Computed values

[rev-vdW-DF2] α-quartz SiO₂(0001) covered with geminal silanols at a density of 9.7 nm⁻², band of the O-H stretch of hydrogen-bonded OH bonded to Hf and Si (one mode per cell) at the reacting site after the step O-H* + HfCl4 → O-HfCl3* + HCl, slab model with a cell area of 1.4 nm² (remark: the product may have lower forms): mean length of the stretching bonds = 1.005 Å